{"compound": "SrCuAs₂", "space_group": "Cmcm", "method": "r²SCAN", "mean imaginary dielectric constant ε₂ due to interband transitions at wavelengths of 800 to 2500 nm": 8.8}
{"compound": "YAg₅Ga₇", "space_group": "Imm2", "method": "r²SCAN", "Y 4d orbital occupancy per atom": 2.2, "occupied Y 4d band centre relative to E_F [eV]": -2.28, "Ag 4d orbital occupancy per atom": 9.7, "occupied Ag 4d band centre relative to E_F [eV]": -5.63, "Ga 4s orbital occupancy per atom": 1.2, "occupied Ga 4s band centre relative to E_F [eV]": -6.35}